Simulation summary

Q: What does WC give for SnIn (P-1)?
A: The electronic density of states near the Fermi level (within about 0.2 eV) is 0.484 states/eV per atom, the mean carrier speed at the Fermi energy is 12.64 10⁵ m/s, the direction-averaged Drude plasma frequency is 9.757 eV and the directionally averaged resistivity–mean free path product is 7.497 10⁻¹⁶ Ω m².

Q: What does rVV10 give for ZnN<sub>6</sub> (P2<sub>1</sub>/c)?
A: The volume per atom is 13.9 Å3/atom.

Task: estimate the LDA result for PdMg<sub>2</sub>H<sub>4</sub> (I4/mmm).
Answer: electronic density of states near the Fermi level (within about 0.2 eV) 0.121 states/eV per atom

Q: What does HSE06 give for AgSc2In (P4/mmm) (remark: doubtful: it includes the strain energy of another functional's geometry)?
A: The formation energy per atom is -0.42 eV atom⁻¹.

Task: estimate the PBEsol result for PbIn<sub>2</sub>MgCl<sub>6</sub> (R3).
Answer: calculated density 3.948 g/cm³, average nearest-neighbour interatomic distance 2.662 angstrom, lattice parameter a 7.384 angstrom, unit-cell edge length c 18.00 angstrom and avg. NN distance at the Mg site (6 neighbors) 2.507 angstrom

Q: What does HISS give for Cd3Sn3Bi2AsSb3 (Cm)?
A: The theoretical band-gap energy is 0.00 eV.

Task: estimate the r²SCAN result for Ag<sub>4</sub>CaP<sub>2</sub> (Cmmm) (biaxial ε<sub>∥</sub> = -1.6%, (001) plane).
Answer: volume per atom 18.1 Å3/atom

Task: estimate the rigid-ion Morse (force field) result for beta-Al2TiO5 (Cmcm) (-0.75% biaxial strain in the (100) plane) (remark: doubtful: it relaxed to a cell whose proportions differ from the given one's by over 8%).
Answer: volume per atom 10.1 Å3/atom

Task: estimate the HSE06 result for Cu<sub>3</sub>AgRu<sub>2</sub> (Amm2) (at 3 gigapascals).
Answer: electronic density of states near the Fermi level (within about 0.2 eV) 0.650 states/eV per atom

Task: estimate the r2SCAN+D3(BJ)-ATM result for CaS<sub>3</sub> (Aea2) (biaxial ε<sub>∥</sub> = -2.25%, (001) plane) (remark: doubtful).
Answer: static dielectric constant κ 13.2

Task: estimate the r²SCAN result for AlGa<sub>3</sub>Sb<sub>2</sub>As<sub>2</sub> (Pmm2).
Answer: formation energy per atom -0.33 eV atom⁻¹

Q: What does r2SCAN+rVV10 give for Sn<sub>2</sub>CdI<sub>4</sub>Br<sub>2</sub> (C2/m)?
A: The electron band mass is 0.44 m_e.

Task: estimate the PBEsol result for MgSi<sub>5</sub> (P-6m2).
Answer: (ρλ)_c 6.258 10⁻¹⁶ Ω m²

Q: What does r²SCAN give for MgZnS2 (I41/amd)?
A: The formation energy per atom is -1.17 eV atom⁻¹.

Task: estimate the PBEsol on HSE06 bands + spin-orbit coupling result for SiGe (P-6m2) (remark: doubtful).
Answer: μ<sub>h</sub>,ab (300 K) 5826 cm²/(V s) and average hole mobility in the strained plane at room temperature 5826 cm²/(V s)

Q: What does MS-B86bl give for HgKNaTe (F-43m)?
A: The volume per atom is 33.8 Å3/atom.

Q: What does LAK give for BiMn<sub>2</sub> (P4/nmm) (remark: not the ground state)?
A: The theoretical band-gap energy is 0.00 eV.

Q: What does HSE06 give for CdPb<sub>3</sub>SSe<sub>3</sub> (Imm2) (biaxial ε<sub>∥</sub> = -0.5%, (001) plane)?
A: The theoretical lowest direct bandgap is 1.570 eV.

Task: estimate the HSE06 result for Ag2In2Sb (P-3m1).
Answer: wavenumber of the lowest-lying optical phonon at the Brillouin zone centre (negative if imaginary) 53.70 cm⁻¹

Task: estimate the r²SCAN result for TaNb2TiC4 (P3m1).
Answer: wavenumber of the lowest-lying optical phonon at the Brillouin zone centre (negative if imaginary) 99.50 cm⁻¹

Task: estimate the TM result for Cu<sub>2</sub>PdPt (Fm-3m).
Answer: electronic density of states near the Fermi level (within about 0.2 eV) 1.225 states/eV per atom and mean carrier speed at the Fermi energy 2.287 10⁵ m/s

Q: What does MACE-MPA-0 (machine-learned potential) give for AuLaSb (P6<sub>3</sub>mc)?
A: The bulk modulus is 51 GPa.

Task: estimate the HISS result for Nb<sub>2</sub>TiZrN<sub>2</sub> (Pm) (same cell size and shape as ZrTiMo<sub>2</sub>N<sub>2</sub>).
Answer: theoretical band-gap energy 0.00 eV

Task: estimate the optB88-vdW result for Hf2SSeTe2 (Pm).
Answer: volume per atom 27.6 Å3/atom

Q: What does HSE12 give for hexagonal Co<sub>2</sub>Ge (P6<sub>3</sub>/mmc)?
A: The wavenumber of the lowest-lying optical phonon at the Brillouin zone centre (negative if imaginary) is 67.29 cm⁻¹.

Q: What does WC give for AuCuVNb<sub>2</sub> (I4mm)?
A: The electronic density of states near the Fermi level (within about 0.4 eV) is 0.715 states/eV per atom.

Q: What does LDA give for InRu<sub>2</sub>Ti (Fm-3m)?
A: The volume per atom is 14.8 Å3/atom.

Task: estimate the evGW@r2SCAN result for InGaSTe2 (Cc) (-1.5% biaxial strain in the (001) plane).
Answer: theoretical lowest direct bandgap 2.522 eV

Q: What does MACE-MPA-0 (machine-learned potential) give for Ni<sub>3</sub>Ir<sub>3</sub>CrV (P-6m2) (remark: without LO-TO splitting)?
A: The highest optical phonon frequency at Γ is 238 cm⁻¹.

Task: estimate the PBEsol result for AlCoMoW (F-43m).
Answer: C<sub>44</sub> 96.34 GPa, Poisson's ratio from the Hill-averaged bulk and shear moduli 0.322, v<sub>L</sub> (polycrystal) 5.768 km/s, aggregate shear-wave velocity V<sub>S</sub> 2.958 km/s and Debye temperature Θ<sub>D</sub> from the average sound velocity 411.7 K

Task: estimate the PBEsol result for Ti<sub>2</sub>BaKO<sub>6</sub> (Pmm2).
Answer: volume per atom 12.3 Å3/atom

Task: estimate the LDA result for MgHfGa2 (P4/mmm) (remark: without LO-TO splitting).
Answer: highest optical phonon frequency at Γ 304 cm⁻¹